DFT results

freestanding (110)-oriented rutile TiO2 (P42/mnm) film 6 cation layers thick, (2×1) surface supercell, unpassivated, 1 Al_Ti + 1 F_O per 38 Å², dopants in the subsurface (second) cation layer | PBEsol on r2SCAN+rVV10 geometries (remark: the same calculation in r2SCAN+rVV10 missed its lab check) | solute segregation energy E_segr from the film's mid-thickness (negative for favourable segregation): -0.224 eV per Al
free-standing (-111) slab of monoclinic (P21/c) ZrO2 with 6 cation layers, with 2 H2O taken up on each face, doped with 1 Al for Zr and 1 interstitial H per 44 Å² cell, dopants in the outermost cation layer | one-shot HSE06 on r2SCAN+rVV10 orbitals and geometries (remark: the same calculation in r2SCAN+rVV10 missed its lab check) | solute segregation energy E_segr from the film's mid-thickness (negative for favourable segregation): -0.935 eV per Al